trigonal RbMo(SO4)2 (P-3) was studied in r²SCAN+U, where its S–O nearest-neighbor distance equals 1.45 Å, its Mo–O nearest-neighbor distance equals 2.12 Å and its Rb–O nearest-neighbor distance equals 3.01 Å.